Simulation summary

At the rev-vdW-DF2 level, niobium tetrabromide [C2/m, no. 12] ((100) plane strained biaxially by +4.5%, remaining dimensions unchanged) shows an energy relative to the unstrained structure of 15.86 meV/atom and a mean in-plane stress (negative in compression) of 1.808 GPa. According to DFT-PBEsol, ordered InTe0.6S0.4 [I4/mmm, no. 139] (ε = -4.5% along [100], all other strain components zero) has a density of states within about 0.2 eV of the Fermi energy of 0.396 states/eV per atom, an energy relative to the unstrained structure of 13.13 meV/atom and an axial stress under uniaxial loading (tensile positive) of -3.670 GPa.